CuAu-type LiBi
functional: r2SCAN+rVV10
shear modulus: 12 GPa
Young's modulus: 33 GPa

FeCo4Ni7 (P4/mmm)
functional: r2SCAN
shear modulus: 96 GPa
Young's modulus: 252 GPa

TaNi6Ga (P4/mmm)
functional: r2SCAN
shear modulus: 107 GPa
Young's modulus: 277 GPa

cesium magnesium triiodide (CsMgI3) (P6_3/mmc)
functional: r2SCAN+rVV10
shear modulus: 5 GPa
Young's modulus: 13 GPa